DFT results

Calculations on HfRu2Si2 (I4/mmm) (using the HfNi2Si2 cell parameters) with r²SCAN yield a resistivity times mean free path, ρλ (along c) of 6.690 10⁻¹⁶ Ω m².
With WC, we obtain for La2Rh3Al (R-3m) a density of states within about 0.2 eV of the Fermi level of 0.397 states/eV per atom.